Simulation summary

rhombohedral GaCu2IrSc4 in R-3m, #166 | r2SCAN | Sc 3d contribution to N(E_F) in states per eV per Sc atom 0.67 | Ir 5d contribution to N(E_F) in states per eV per Ir atom 0.12 | Cu 3d contribution to N(E_F) in states per eV per Cu atom 0.12 | Ga 4s contribution to N(E_F) in states per eV per Ga atom 0.011 | Ga 4p contribution to N(E_F) in states per eV per Ga atom 0.30
Y4PdZn3 in P4/mmm | r2SCAN | Y 4d contribution to N(E_F) in states per eV per Y atom 1.06 | Pd 4d contribution to N(E_F) in states per eV per Pd atom 0.12 | Zn 3d contribution to N(E_F) in states per eV per Zn atom 0.020
tetragonal AuCuSrP in P4/nmm, #129 | r2SCAN | Sr 4d contribution to N(E_F) in states per eV per Sr atom 0.21 | Cu 3d contribution to N(E_F) in states per eV per Cu atom 0.30 | Au 5d contribution to N(E_F) in states per eV per Au atom 0.047 | P 3p contribution to N(E_F) in states per eV per P atom 0.66
ZrPtZn2 in Cmcm | r2SCAN | Zr 4d contribution to N(E_F) in states per eV per Zr atom 1.35 | Pt 5d contribution to N(E_F) in states per eV per Pt atom 0.23 | Zn 3d contribution to N(E_F) in states per eV per Zn atom 0.016
tetragonal Ru4NbSc3 in I4/mmm, #139 | r2SCAN | Sc 3d contribution to N(E_F) in states per eV per Sc atom 0.25 | Nb 4d contribution to N(E_F) in states per eV per Nb atom 0.41 | Ru 4d contribution to N(E_F) in states per eV per Ru atom 0.27
orthorhombic NiSc4Ge3 in Pmm2, #25 | r2SCAN | Sc 3d contribution to N(E_F) in states per eV per Sc atom 0.85 | Ni 3d contribution to N(E_F) in states per eV per Ni atom 0.47 | Ge 4s contribution to N(E_F) in states per eV per Ge atom 0.009 | Ge 4p contribution to N(E_F) in states per eV per Ge atom 0.36
rhombohedral Co3Ni3Se8 in R-3m, #166 | r2SCAN | Ni 3d contribution to N(E_F) in states per eV per Ni atom 0.63 | Co 3d contribution to N(E_F) in states per eV per Co atom 0.52 | Se 4p contribution to N(E_F) in states per eV per Se atom 0.37
tetragonal PdZrHf in P4/nmm, #129 | r2SCAN | Hf 5d contribution to N(E_F) in states per eV per Hf atom 0.59 | Zr 4d contribution to N(E_F) in states per eV per Zr atom 0.68 | Pd 4d contribution to N(E_F) in states per eV per Pd atom 0.23
tetragonal AlMg8 in I4/mmm, #139 | r2SCAN | Al 3p contribution to N(E_F) in states per eV per Al atom 0.40
monoclinic GaAu2Ba8 in Cm, #8 | r2SCAN | Ba 5d contribution to N(E_F) in states per eV per Ba atom 0.90 | Au 5d contribution to N(E_F) in states per eV per Au atom 0.036 | Ga 4s contribution to N(E_F) in states per eV per Ga atom 0.019 | Ga 4p contribution to N(E_F) in states per eV per Ga atom 0.91
rhombohedral GaZr2C in R3m, #160 | r2SCAN | Zr 4d contribution to N(E_F) in states per eV per Zr atom 0.41 | Ga 4s contribution to N(E_F) in states per eV per Ga atom 0.028 | Ga 4p contribution to N(E_F) in states per eV per Ga atom 0.20 | C 2p contribution to N(E_F) in states per eV per C atom 0.041
rhombohedral GaRh2Sr in R-3m, #166 | r2SCAN | Sr 4d contribution to N(E_F) in states per eV per Sr atom 0.25 | Rh 4d contribution to N(E_F) in states per eV per Rh atom 0.60 | Ga 4s contribution to N(E_F) in states per eV per Ga atom 0.060 | Ga 4p contribution to N(E_F) in states per eV per Ga atom 0.33
rhombohedral Al3Cu4 in R-3, #148 | r2SCAN | Cu 3d contribution to N(E_F) in states per eV per Cu atom 0.039 | Al 3p contribution to N(E_F) in states per eV per Al atom 0.17
orthorhombic ZnPt3Y2 in Fmmm, #69 | r2SCAN | Y 4d contribution to N(E_F) in states per eV per Y atom 0.75 | Pt 5d contribution to N(E_F) in states per eV per Pt atom 0.31 | Zn 3d contribution to N(E_F) in states per eV per Zn atom 0.012
orthorhombic RhPdCoS4 in Imma, #74 | r2SCAN | Co 3d contribution to N(E_F) in states per eV per Co atom 0.52 | Pd 4d contribution to N(E_F) in states per eV per Pd atom 0.76 | Rh 4d contribution to N(E_F) in states per eV per Rh atom 0.45 | S 3p contribution to N(E_F) in states per eV per S atom 0.39
Ca2PdSi in Amm2 | r2SCAN | Ca 3d contribution to N(E_F) in states per eV per Ca atom 0.41 | Pd 4d contribution to N(E_F) in states per eV per Pd atom 0.23 | Si 3p contribution to N(E_F) in states per eV per Si atom 0.66
orthorhombic ZnIrCa in Imma, #74 | r2SCAN | Ca 3d contribution to N(E_F) in states per eV per Ca atom 0.29 | Ir 5d contribution to N(E_F) in states per eV per Ir atom 1.02 | Zn 3d contribution to N(E_F) in states per eV per Zn atom 0.019
tetragonal Cu4Ni15Cr in P4/mmm, #123 | r2SCAN | Cr 3d contribution to N(E_F) in states per eV per Cr atom 1.33 | Ni 3d contribution to N(E_F) in states per eV per Ni atom 0.91 | Cu 3d contribution to N(E_F) in states per eV per Cu atom 0.24
hexagonal Cu3Ni2La in P6/mmm, #191 | r2SCAN | La 5d contribution to N(E_F) in states per eV per La atom 0.55 | La 4f contribution to N(E_F) in states per eV per La atom 0.039 | Ni 3d contribution to N(E_F) in states per eV per Ni atom 0.24 | Cu 3d contribution to N(E_F) in states per eV per Cu atom 0.087
tetragonal Ag4Y5La in P4/mmm, #123 | r2SCAN | La 5d contribution to N(E_F) in states per eV per La atom 1.57 | La 4f contribution to N(E_F) in states per eV per La atom 0.16 | Y 4d contribution to N(E_F) in states per eV per Y atom 0.90 | Ag 4d contribution to N(E_F) in states per eV per Ag atom 0.053
tetragonal Cu4PdCa2As3 in P-4m2, #115 | r2SCAN | Ca 3d contribution to N(E_F) in states per eV per Ca atom 0.12 | Pd 4d contribution to N(E_F) in states per eV per Pd atom 0.20 | Cu 3d contribution to N(E_F) in states per eV per Cu atom 0.13 | As 4s contribution to N(E_F) in states per eV per As atom 0.013 | As 4p contribution to N(E_F) in states per eV per As atom 0.35
orthorhombic Ga3Pd2Mg3 in Cmcm, #63 | r2SCAN | Pd 4d contribution to N(E_F) in states per eV per Pd atom 0.15 | Ga 4s contribution to N(E_F) in states per eV per Ga atom 0.075 | Ga 4p contribution to N(E_F) in states per eV per Ga atom 0.53
hexagonal MnZr3Sc3As2 in P-62m, #189 | r2SCAN | Sc 3d contribution to N(E_F) in states per eV per Sc atom 1.05 | Zr 4d contribution to N(E_F) in states per eV per Zr atom 1.03 | Mn 3d contribution to N(E_F) in states per eV per Mn atom 0.50 | As 4s contribution to N(E_F) in states per eV per As atom 0.008 | As 4p contribution to N(E_F) in states per eV per As atom 0.14
tetragonal In2PtRhLa in P4/nmm, #129 | r2SCAN | La 5d contribution to N(E_F) in states per eV per La atom 0.80 | La 4f contribution to N(E_F) in states per eV per La atom 0.095 | Rh 4d contribution to N(E_F) in states per eV per Rh atom 0.30 | Pt 5d contribution to N(E_F) in states per eV per Pt atom 0.24 | In 5s contribution to N(E_F) in states per eV per In atom 0.048 | In 5p contribution to N(E_F) in states per eV per In atom 0.51